With optB88-vdW//rev-vdW-DF2, we obtain for cyclo[C(CH3)(SiH)CHCHCHCH]/HfSi(210) (Si termination, b < c < a) (remark: the same calculation in rev-vdW-DF2 missed its lab check) a formation energy E_f with respect to gaseous CH4, SiH4 and H2 of 5.24 eV.